First-principles data

Ni2ScNbO6 (space group P21/c) / r2SCAN+U / maximum on-site magnetic moment 1.67 μ_B / saturation magnetic polarisation J<sub>s</sub> 0.00 T / E(lowest non-FM order) − E(FM) -30 meV per magnetic atom
triclinic Ga<sub>2</sub>TaSe<sub>5</sub> (space group P1) / r2SCAN+rVV10 / formation enthalpy -0.7 eV/atom